Calculated properties

At the r²SCAN+rVV10 level, Rb₂GeTeSeS [C2/m, no. 12] shows a barycentre of the filled part of the Te 5s band referenced to the valence band edge E_v of -9.74 eV, a Te 5p electron count per atom (filled states) of 4.7, a barycentre of the filled part of the Te 5p band referenced to the valence band edge E_v of -0.96 eV, a Se 4p electron count per atom (filled states) of 4.9, a barycentre of the filled part of the Se 4p band referenced to the valence band edge E_v of -1.40 eV and a S 3p electron count per atom (filled states) of 4.7.

According to r²SCAN+rVV10, KSnCl₃ [R3c, no. 161] has a barycentre of the filled part of the Cl 3p band referenced to the valence band edge E_v of -2.34 eV.

At the r2SCAN level, skutterudite ThOs₄As₁₂ shows a barycentre of the filled part of the As 4s band referenced to the valence band edge E_v of -11.34 eV, an As 4p electron count per atom (filled states) of 3.3 and a barycentre of the filled part of the As 4p band referenced to the valence band edge E_v of -3.87 eV.

According to r²SCAN+rVV10, KSn₂Br₅ [I4/mcm, no. 140] has a barycentre of the filled part of the Br 4p band referenced to the valence band edge E_v of -1.96 eV.

According to r2SCAN, RbCuUS₄ [P1̄, no. 2] has a barycentre of the filled part of the U 5f band referenced to the valence band edge E_v of -1.00 eV, a S 3p electron count per atom (filled states) of 4.5 and a barycentre of the filled part of the S 3p band referenced to the valence band edge E_v of -2.66 eV.

According to r²SCAN+U+rVV10, TlMnSbCl₆ [P312, no. 149] has a barycentre of the filled part of the Sb 5s band referenced to the valence band edge E_v of -7.19 eV, a Sb 5p electron count per atom (filled states) of 1.9, a Cl 3p electron count per atom (filled states) of 5.5 and a barycentre of the filled part of the Cl 3p band referenced to the valence band edge E_v of -2.63 eV.

According to r²SCAN+rVV10, Cs₃Na₂SnP₃ [Cmce, no. 64] has a barycentre of the filled part of the P 3p band referenced to the valence band edge E_v of -1.10 eV.

At the r²SCAN+rVV10 level, As₂SeS₂ [P2₁/c, no. 14] shows a barycentre of the filled part of the S 3p band referenced to the valence band edge E_v of -2.74 eV.

At the r²SCAN+rVV10 level, K2Pb2SeS2 [C2/m] shows a barycentre of the filled part of the Se 4p band referenced to the valence band edge E_v of -1.08 eV, a S 3p electron count per atom (filled states) of 4.8 and a barycentre of the filled part of the S 3p band referenced to the valence band edge E_v of -2.18 eV.

According to r²SCAN+rVV10, Ga2Te5 [I4/m] has a barycentre of the filled part of the Te 5p band referenced to the valence band edge E_v of -2.35 eV.

At the r2SCAN level, ZnSnAsP [I2₁2₁2₁, no. 24] shows a barycentre of the filled part of the As 4s band referenced to the valence band edge E_v of -10.84 eV, an As 4p electron count per atom (filled states) of 4.0, a barycentre of the filled part of the As 4p band referenced to the valence band edge E_v of -2.78 eV, a P 3p electron count per atom (filled states) of 4.1 and a barycentre of the filled part of the P 3p band referenced to the valence band edge E_v of -3.05 eV.

According to r²SCAN+rVV10, Cs3GaBi2 [Ibam] has a barycentre of the filled part of the Bi 6s band referenced to the valence band edge E_v of -10.00 eV, a Bi 6p electron count per atom (filled states) of 4.1 and a barycentre of the filled part of the Bi 6p band referenced to the valence band edge E_v of -1.13 eV.

According to r²SCAN+rVV10, K₄SnBr₆ [R3̄c, no. 167] has a barycentre of the filled part of the Br 4p band referenced to the valence band edge E_v of -2.21 eV.

According to r2SCAN, La₂CuAsS₅ [Cmc2₁, no. 36] has a barycentre of the filled part of the As 4s band referenced to the valence band edge E_v of -10.39 eV, an As 4p electron count per atom (filled states) of 2.5, a S 3p electron count per atom (filled states) of 4.6 and a barycentre of the filled part of the S 3p band referenced to the valence band edge E_v of -3.23 eV.

According to r²SCAN+rVV10, CsGdS₄ [P4/nbm, no. 125] has a barycentre of the filled part of the S 3p band referenced to the valence band edge E_v of -3.32 eV.

At the r2SCAN level, Ba₂YCu₅S₆ [C2/m, no. 12] shows a barycentre of the filled part of the S 3p band referenced to the valence band edge E_v of -3.63 eV.

At the r²SCAN+rVV10 level, GeTeCl [P-1] shows a barycentre of the filled part of the Te 5p band referenced to the valence band edge E_v of -3.09 eV, a Cl 3p electron count per atom (filled states) of 5.4 and a barycentre of the filled part of the Cl 3p band referenced to the valence band edge E_v of -3.87 eV.

According to r²SCAN+rVV10, BaSnAs₂ [I4̄2d, no. 122] has a barycentre of the filled part of the As 4s band referenced to the valence band edge E_v of -10.76 eV, an As 4p electron count per atom (filled states) of 4.1 and a barycentre of the filled part of the As 4p band referenced to the valence band edge E_v of -2.58 eV.

According to r²SCAN+rVV10, K₂SnCl₄ [Cmmm, no. 65] has a barycentre of the filled part of the Cl 3p band referenced to the valence band edge E_v of -2.41 eV.

According to r²SCAN+rVV10, RbGe3P3 [Pmc21] has a barycentre of the filled part of the P 3p band referenced to the valence band edge E_v of -2.83 eV.

At the r²SCAN+rVV10 level, K₂Sb₂Te₃Se [P1, no. 1] shows a barycentre of the filled part of the Te 5s band referenced to the valence band edge E_v of -10.20 eV, a Te 5p electron count per atom (filled states) of 4.6, a barycentre of the filled part of the Te 5p band referenced to the valence band edge E_v of -1.55 eV, a Se 4p electron count per atom (filled states) of 4.7 and a barycentre of the filled part of the Se 4p band referenced to the valence band edge E_v of -1.87 eV.

At the r2SCAN level, Tl2SrNb6Cl18 [R-3] shows a barycentre of the filled part of the Cl 3p band referenced to the valence band edge E_v of -4.38 eV.

According to r2SCAN, CoGa₂S₄ [I4̄, no. 82] has a barycentre of the filled part of the S 3p band referenced to the valence band edge E_v of -2.77 eV.

According to r²SCAN+rVV10, RbGe₃As₃ [Pnma, no. 62] has a barycentre of the filled part of the As 4s band referenced to the valence band edge E_v of -10.74 eV, an As 4p electron count per atom (filled states) of 3.6 and a barycentre of the filled part of the As 4p band referenced to the valence band edge E_v of -3.10 eV.